{"formula": "Au2ZnSiSe4", "sg": "I-4", "xc": "DFT-HSE06", "calculated E_g [eV]": 0.84}